First-principles data

DFT-r2SCAN gives an O atom (bonded to 2 In and 1 Ga; 3.18 Å from the defect) at an O vacancy (charge +2; the missing O was bonded to 3 In and 1 Ga; nearest metals In at 2.1 Å, Ga at 2.3 Å, In at 2.5 Å, In at 3.0 Å and Ga at 3.3 Å) in amorphous InGaZnO4 (remark: not checked against measurements; a learned potential made the glass; includes a lasting rearrangement of the glass; without the cell's charged background, about 0.2 eV higher per unit of positive charge; with the core hole its sign may differ) an initial-state ΔBE(O 1s) vs. the O mean in the defect-free film of -0.07 eV and an initial-state O 1s core-level binding energy shift relative to the same atom in the defect-free structure of 0.09 eV.